DFT results

C on O's site in α-SnO (P4/nmm) was studied in r2SCAN+rVV10, where its nearest-neighbor C-Sn distance (charge state -1) equals 2.16 Å, its C displacement from the ideal lattice site, charge state -1 equals 0.02 Å, its nearest-neighbor C-Sn distance (charge state -2) equals 2.15 Å and its C displacement from the ideal lattice site, charge state -2 equals 0.01 Å.